Simulation summary

non-crystalline C₈₉Si₁₁ (3.020 g/cc); r²SCAN+rVV10 (remark: a learned potential made the glass); glass-limit thermal conductivity at 300 K from Cahill's formula: 1.9 W/m·K; high-temperature k_min from the Cahill model: 4.3 W/m·K; compressional wave velocity: 13.5 km/s; shear-wave velocity VS: 8.15 km/s
amorphous Ca40Si38Al22 oxynitride with 33% N; r²SCAN+rVV10 (remark: a learned potential made the glass); glass-limit thermal conductivity at 300 K from Cahill's formula: 1.2 W/m·K; high-temperature k_min from the Cahill model: 1.5 W/m·K; compressional wave velocity: 6.93 km/s; shear-wave velocity VS: 3.77 km/s
non-crystalline In₁₈As₂₂Se₆₀ (at.%); r²SCAN+rVV10 (remark: a learned potential made the glass; its conductivities tend to be high); glass-limit thermal conductivity at 300 K from Cahill's formula: 0.30 W/m·K; high-temperature k_min from the Cahill model: 0.30 W/m·K; compressional wave velocity: 2.47 km/s; shear-wave velocity VS: 1.33 km/s
non-crystalline Si₃₁Te₅Se₆₄ (at.%); r²SCAN+rVV10 (remark: a learned potential made the glass; its conductivities tend to be high); glass-limit thermal conductivity at 300 K from Cahill's formula: 0.24 W/m·K; high-temperature k_min from the Cahill model: 0.24 W/m·K; compressional wave velocity: 2.09 km/s; shear-wave velocity VS: 1.18 km/s
non-crystalline H₂₆Si₇₄ (2.096 g/cc); r²SCAN+rVV10 (remark: a learned potential made the glass); glass-limit thermal conductivity at 300 K from Cahill's formula: 1.1 W/m·K; high-temperature k_min from the Cahill model: 1.3 W/m·K; compressional wave velocity: 6.86 km/s; shear-wave velocity VS: 3.95 km/s
non-crystalline Sb₂₄Te₃₉Se₃₇ (at.%); r²SCAN+rVV10 (remark: a learned potential made the glass; its conductivities tend to be high); glass-limit thermal conductivity at 300 K from Cahill's formula: 0.24 W/m·K; high-temperature k_min from the Cahill model: 0.25 W/m·K; compressional wave velocity: 2.21 km/s; shear-wave velocity VS: 1.17 km/s
non-crystalline C₉₁H₉ (2.639 g/cc); r²SCAN+rVV10 (remark: a learned potential made the glass); glass-limit thermal conductivity at 300 K from Cahill's formula: 1.9 W/m·K; high-temperature k_min from the Cahill model: 4.6 W/m·K; compressional wave velocity: 13.6 km/s; shear-wave velocity VS: 8.09 km/s
non-crystalline Ge₁₃Te₃₇S₅₀ (at.%); r²SCAN+rVV10 (remark: a learned potential made the glass; its conductivities tend to be high); glass-limit thermal conductivity at 300 K from Cahill's formula: 0.27 W/m·K; high-temperature k_min from the Cahill model: 0.27 W/m·K; compressional wave velocity: 2.28 km/s; shear-wave velocity VS: 1.25 km/s